Computed values

According to rev-vdW-DF2, an ordered monolayer of the thiol C10H5F17S (R-SH → RS* + H*, R = 1H,1H,2H,2H-perfluorodecyl, H* on a surface anion) on (001) face of bare monoclinic ZrO2 (molecular coverage 3.73 nm⁻², 1 per periodic cell) has a n(gauche) for the tail bonds of 0 per cell, an average number of bonds to the surface of 2 per molecule and an average distance from the adsorbate's S to the surface Zr atoms it is bonded to of 2.76 Å.